DFT results

Calculations on the (100) surface of In4GaTe4Se (Imm2) (4.3 Å film) with DFT-PBEsol yield a work function Φ of 4.81 eV.
With DFT-HSE06, we obtain for CaScTaIr2 (100) (I-4m2) (6.5 Å thick layer) a work function Φ of 3.71 eV.